DFT results

When Sm3Ni6Sb5 (Pmmn, #59) is calculated with r2SCAN+rVV10, the spin polarisation of the current, negative for the minority spin is 0.00 %, the root-mean-square Fermi velocity is 3.44 10⁵ m/s, the lowest plasma frequency of any direction is 2.16 eV, the resistivity times mean free path is 22.5 10⁻¹⁶ Ω m², the resistivity times mean free path, along the best axis is 14.0 10⁻¹⁶ Ω m² and the resistivity times mean free path, along the worst axis is 38.0 10⁻¹⁶ Ω m².
We ran r2SCAN on InTiS2 (P6_3/mmc, #194) and found that its spin polarisation of the current, negative for the minority spin is 0.00 %, its lowest plasma frequency of any direction is 1.78 eV, its highest plasma frequency of any direction is 4.83 eV, its resistivity times mean free path is 15.4 10⁻¹⁶ Ω m², its resistivity times mean free path, along the best axis is 11.1 10⁻¹⁶ Ω m² and its resistivity times mean free path, along the worst axis is 67.9 10⁻¹⁶ Ω m².
We ran r2SCAN on NaBa2Nb4O12 (P4/mmm, #123) and found that its spin polarisation of the current, negative for the minority spin is 0.00 %, its lowest plasma frequency of any direction is 2.87 eV, its highest plasma frequency of any direction is 2.90 eV, its resistivity times mean free path is 30.4 10⁻¹⁶ Ω m², its resistivity times mean free path, along the best axis is 30.0 10⁻¹⁶ Ω m² and its resistivity times mean free path, along the worst axis is 30.6 10⁻¹⁶ Ω m².
We ran r2SCAN on TiGa3 (Pm-3m, #221) and found that its spin polarisation of the current, negative for the minority spin is 0.00 %, its lowest plasma frequency of any direction is 6.80 eV, its highest plasma frequency of any direction is 6.80 eV, its resistivity times mean free path is 8.5 10⁻¹⁶ Ω m², its resistivity times mean free path, along the best axis is 8.5 10⁻¹⁶ Ω m² and its resistivity times mean free path, along the worst axis is 8.5 10⁻¹⁶ Ω m².
We ran r2SCAN on Cu4Si (I4/m, #87) and found that its spin polarisation of the current, negative for the minority spin is 0.00 %, its lowest plasma frequency of any direction is 7.23 eV, its highest plasma frequency of any direction is 7.47 eV, its resistivity times mean free path is 9.1 10⁻¹⁶ Ω m², its resistivity times mean free path, along the best axis is 9.0 10⁻¹⁶ Ω m² and its resistivity times mean free path, along the worst axis is 9.3 10⁻¹⁶ Ω m².
When Pd5Si3 (Pbam) is calculated with r2SCAN, the spin polarisation of the current, negative for the minority spin is 0.00 %, the lowest plasma frequency of any direction is 4.20 eV, the highest plasma frequency of any direction is 4.37 eV, the resistivity times mean free path is 15.1 10⁻¹⁶ Ω m², the resistivity times mean free path, along the best axis is 14.4 10⁻¹⁶ Ω m² and the resistivity times mean free path, along the worst axis is 15.8 10⁻¹⁶ Ω m².
We ran r2SCAN on Li12Mg3Si4 (I-43d, #220) and found that its spin polarisation of the current, negative for the minority spin is 0.00 %, its lowest plasma frequency of any direction is 1.39 eV, its highest plasma frequency of any direction is 1.39 eV, its resistivity times mean free path is 105.9 10⁻¹⁶ Ω m², its resistivity times mean free path, along the best axis is 105.9 10⁻¹⁶ Ω m² and its resistivity times mean free path, along the worst axis is 105.9 10⁻¹⁶ Ω m².
We ran r2SCAN on ZrAg2 (I4/mmm, #139) and found that its spin polarisation of the current, negative for the minority spin is 0.00 %, its lowest plasma frequency of any direction is 2.36 eV, its highest plasma frequency of any direction is 3.24 eV, its resistivity times mean free path is 27.0 10⁻¹⁶ Ω m², its resistivity times mean free path, along the best axis is 22.4 10⁻¹⁶ Ω m² and its resistivity times mean free path, along the worst axis is 46.4 10⁻¹⁶ Ω m².
We ran r2SCAN on Sc3HfN4 (P6_3/mmc, #194) and found that its spin polarisation of the current, negative for the minority spin is 0.00 %, its lowest plasma frequency of any direction is 1.59 eV, its highest plasma frequency of any direction is 3.07 eV, its resistivity times mean free path is 25.8 10⁻¹⁶ Ω m², its resistivity times mean free path, along the best axis is 19.9 10⁻¹⁶ Ω m² and its resistivity times mean free path, along the worst axis is 62.1 10⁻¹⁶ Ω m².
We ran r2SCAN on Ag2Au3In (R32) and found that its spin polarisation of the current, negative for the minority spin is 0.00 %, its lowest plasma frequency of any direction is 7.06 eV, its highest plasma frequency of any direction is 8.17 eV, its resistivity times mean free path is 10.9 10⁻¹⁶ Ω m², its resistivity times mean free path, along the best axis is 9.7 10⁻¹⁶ Ω m² and its resistivity times mean free path, along the worst axis is 11.5 10⁻¹⁶ Ω m².
We ran r2SCAN on niobium disulfide (NbS2) (P6_3mc, #186) and found that its spin polarisation of the current, negative for the minority spin is 0.00 %, its lowest plasma frequency of any direction is 1.29 eV, its highest plasma frequency of any direction is 5.19 eV, its resistivity times mean free path is 13.6 10⁻¹⁶ Ω m², its resistivity times mean free path, along the best axis is 9.5 10⁻¹⁶ Ω m² and its resistivity times mean free path, along the worst axis is 96.3 10⁻¹⁶ Ω m².
We ran r2SCAN on ScPb3 (Pm-3m, #221) and found that its spin polarisation of the current, negative for the minority spin is 0.00 %, its lowest plasma frequency of any direction is 6.58 eV, its highest plasma frequency of any direction is 6.58 eV, its resistivity times mean free path is 10.1 10⁻¹⁶ Ω m², its resistivity times mean free path, along the best axis is 10.1 10⁻¹⁶ Ω m² and its resistivity times mean free path, along the worst axis is 10.1 10⁻¹⁶ Ω m².
When ordered Hg0.25Zn0.75 (Pm-3m, #221) is calculated with r2SCAN, the spin polarisation of the current, negative for the minority spin is 0.00 %, the lowest plasma frequency of any direction is 11.08 eV, the highest plasma frequency of any direction is 11.08 eV, the resistivity times mean free path is 6.5 10⁻¹⁶ Ω m², the resistivity times mean free path, along the best axis is 6.5 10⁻¹⁶ Ω m² and the resistivity times mean free path, along the worst axis is 6.5 10⁻¹⁶ Ω m².
We ran r2SCAN on MnP-type ruthenium arsenide and found that its spin polarisation of the current, negative for the minority spin is 0.00 %, its lowest plasma frequency of any direction is 1.55 eV, its highest plasma frequency of any direction is 2.26 eV, its resistivity times mean free path is 53.6 10⁻¹⁶ Ω m², its resistivity times mean free path, along the best axis is 44.3 10⁻¹⁶ Ω m² and its resistivity times mean free path, along the worst axis is 61.7 10⁻¹⁶ Ω m².
We ran r2SCAN+rVV10 on YRu3B2 (P6/mmm, #191) and found that its spin polarisation of the current, negative for the minority spin is 0.00 %, its root-mean-square Fermi velocity is 4.16 10⁵ m/s, its lowest plasma frequency of any direction is 3.93 eV, its resistivity times mean free path is 11.3 10⁻¹⁶ Ω m², its resistivity times mean free path, along the best axis is 8.8 10⁻¹⁶ Ω m² and its resistivity times mean free path, along the worst axis is 13.1 10⁻¹⁶ Ω m².
We ran r2SCAN+rVV10 on Bi4InS7 (Cm, #8) and found that its spin polarisation of the current, negative for the minority spin is 0.00 %, its root-mean-square Fermi velocity is 3.38 10⁵ m/s, its lowest plasma frequency of any direction is 1.57 eV, its resistivity times mean free path is 39.4 10⁻¹⁶ Ω m², its resistivity times mean free path, along the best axis is 30.1 10⁻¹⁶ Ω m² and its resistivity times mean free path, along the worst axis is 66.7 10⁻¹⁶ Ω m².
We ran r2SCAN on Sn4SbTe7 (P-3m1, #164) and found that its spin polarisation of the current, negative for the minority spin is 0.00 %, its lowest plasma frequency of any direction is 2.82 eV, its highest plasma frequency of any direction is 2.94 eV, its resistivity times mean free path is 30.8 10⁻¹⁶ Ω m², its resistivity times mean free path, along the best axis is 29.7 10⁻¹⁶ Ω m² and its resistivity times mean free path, along the worst axis is 31.4 10⁻¹⁶ Ω m².
When MgBeSi (P63/mmc) is calculated with r2SCAN, the spin polarisation of the current, negative for the minority spin is 0.00 %, the lowest plasma frequency of any direction is 2.71 eV, the highest plasma frequency of any direction is 4.14 eV, the resistivity times mean free path is 34.9 10⁻¹⁶ Ω m², the resistivity times mean free path, along the best axis is 24.2 10⁻¹⁶ Ω m² and the resistivity times mean free path, along the worst axis is 44.8 10⁻¹⁶ Ω m².
When ZnGa4N5 (I-4, #82) is calculated with r2SCAN, the spin polarisation of the current, negative for the minority spin is 0.00 %, the lowest plasma frequency of any direction is 2.98 eV, the highest plasma frequency of any direction is 3.04 eV, the resistivity times mean free path is 18.4 10⁻¹⁶ Ω m², the resistivity times mean free path, along the best axis is 18.3 10⁻¹⁶ Ω m² and the resistivity times mean free path, along the worst axis is 18.5 10⁻¹⁶ Ω m².
We ran r2SCAN on As2Te (P-3m1, #164) and found that its spin polarisation of the current, negative for the minority spin is 0.00 %, its lowest plasma frequency of any direction is 10.67 eV, its highest plasma frequency of any direction is 10.77 eV, its resistivity times mean free path is 6.6 10⁻¹⁶ Ω m², its resistivity times mean free path, along the best axis is 6.5 10⁻¹⁶ Ω m² and its resistivity times mean free path, along the worst axis is 6.7 10⁻¹⁶ Ω m².
We ran r2SCAN on U2Ni2In (P4/mbm, #127) and found that its spin polarisation of the current, negative for the minority spin is 0.00 %, its lowest plasma frequency of any direction is 1.54 eV, its highest plasma frequency of any direction is 1.89 eV, its resistivity times mean free path is 28.4 10⁻¹⁶ Ω m², its resistivity times mean free path, along the best axis is 23.1 10⁻¹⁶ Ω m² and its resistivity times mean free path, along the worst axis is 32.1 10⁻¹⁶ Ω m².
When Ge5Te4I (R-3m, #166) is calculated with r2SCAN+rVV10, the spin polarisation of the current, negative for the minority spin is 0.00 %, the root-mean-square Fermi velocity is 6.00 10⁵ m/s, the lowest plasma frequency of any direction is 3.38 eV, the resistivity times mean free path is 22.6 10⁻¹⁶ Ω m², the resistivity times mean free path, along the best axis is 17.0 10⁻¹⁶ Ω m² and the resistivity times mean free path, along the worst axis is 27.0 10⁻¹⁶ Ω m².
When LuTe (P-6m2) is calculated with r2SCAN+rVV10, the spin polarisation of the current, negative for the minority spin is 3 %, the root-mean-square Fermi velocity is 4.92 10⁵ m/s, the lowest plasma frequency of any direction is 2.83 eV, the resistivity times mean free path is 30.6 10⁻¹⁶ Ω m², the resistivity times mean free path, along the best axis is 25.4 10⁻¹⁶ Ω m² and the resistivity times mean free path, along the worst axis is 34.1 10⁻¹⁶ Ω m².
When BiMgSe2 (R-3m, #166) is calculated with r2SCAN+rVV10, the spin polarisation of the current, negative for the minority spin is 0.00 %, the root-mean-square Fermi velocity is 5.95 10⁵ m/s, the lowest plasma frequency of any direction is 1.58 eV, the resistivity times mean free path is 15.4 10⁻¹⁶ Ω m², the resistivity times mean free path, along the best axis is 10.8 10⁻¹⁶ Ω m² and the resistivity times mean free path, along the worst axis is 111.2 10⁻¹⁶ Ω m².
When LiHf2S4 (Fd-3m, #227) is calculated with r2SCAN+rVV10, the spin polarisation of the current, negative for the minority spin is 0.00 %, the root-mean-square Fermi velocity is 3.58 10⁵ m/s, the lowest plasma frequency of any direction is 2.89 eV, the resistivity times mean free path is 22.8 10⁻¹⁶ Ω m², the resistivity times mean free path, along the best axis is 22.8 10⁻¹⁶ Ω m² and the resistivity times mean free path, along the worst axis is 22.8 10⁻¹⁶ Ω m².
We ran r2SCAN on CuAuBe2 (Fm-3m, #225) and found that its spin polarisation of the current, negative for the minority spin is 0.00 %, its lowest plasma frequency of any direction is 9.38 eV, its highest plasma frequency of any direction is 9.38 eV, its resistivity times mean free path is 7.2 10⁻¹⁶ Ω m², its resistivity times mean free path, along the best axis is 7.2 10⁻¹⁶ Ω m² and its resistivity times mean free path, along the worst axis is 7.2 10⁻¹⁶ Ω m².
We ran r2SCAN on RbNi2P2 (Cmcm, #63) and found that its spin polarisation of the current, negative for the minority spin is 0.00 %, its lowest plasma frequency of any direction is 0.49 eV, its highest plasma frequency of any direction is 4.34 eV, its resistivity times mean free path is 26.6 10⁻¹⁶ Ω m², its resistivity times mean free path, along the best axis is 14.4 10⁻¹⁶ Ω m² and its root-mean-square Fermi velocity is 5.39 10⁵ m/s.
When MoO2F (P3_121, #152) is calculated with r2SCAN+rVV10, the spin polarisation of the current, negative for the minority spin is 0.00 %, the root-mean-square Fermi velocity is 5.48 10⁵ m/s, the lowest plasma frequency of any direction is 3.52 eV, the resistivity times mean free path is 17.2 10⁻¹⁶ Ω m², the resistivity times mean free path, along the best axis is 15.4 10⁻¹⁶ Ω m² and the resistivity times mean free path, along the worst axis is 22.7 10⁻¹⁶ Ω m².
When SnBi2Sb2 (R-3m, #166) is calculated with r2SCAN+rVV10, the spin polarisation of the current, negative for the minority spin is 0.00 %, the root-mean-square Fermi velocity is 14.05 10⁵ m/s, the lowest plasma frequency of any direction is 9.28 eV, the resistivity times mean free path is 8.2 10⁻¹⁶ Ω m², the resistivity times mean free path, along the best axis is 8.0 10⁻¹⁶ Ω m² and the resistivity times mean free path, along the worst axis is 8.3 10⁻¹⁶ Ω m².
When triclinic IrTe2 (P-1) is calculated with r2SCAN+rVV10, the spin polarisation of the current, negative for the minority spin is 0.00 %, the root-mean-square Fermi velocity is 5.87 10⁵ m/s, the lowest plasma frequency of any direction is 1.80 eV, the resistivity times mean free path is 28.1 10⁻¹⁶ Ω m², the resistivity times mean free path, along the best axis is 16.2 10⁻¹⁶ Ω m² and the resistivity times mean free path, along the worst axis is 84.0 10⁻¹⁶ Ω m².
When In2GeAs (P-4m2, #115) is calculated with r2SCAN, the spin polarisation of the current, negative for the minority spin is 0.00 %, the lowest plasma frequency of any direction is 2.45 eV, the highest plasma frequency of any direction is 4.39 eV, the resistivity times mean free path is 25.8 10⁻¹⁶ Ω m², the resistivity times mean free path, along the best axis is 20.3 10⁻¹⁶ Ω m² and the resistivity times mean free path, along the worst axis is 56.3 10⁻¹⁶ Ω m².
When NaY2S3 (P6_3/mmc, #194) is calculated with r2SCAN, the spin polarisation of the current, negative for the minority spin is 0.00 %, the lowest plasma frequency of any direction is 0.96 eV, the highest plasma frequency of any direction is 3.93 eV, the resistivity times mean free path is 29.5 10⁻¹⁶ Ω m², the resistivity times mean free path, along the best axis is 20.3 10⁻¹⁶ Ω m² and the resistivity times mean free path, along the worst axis is 336.5 10⁻¹⁶ Ω m².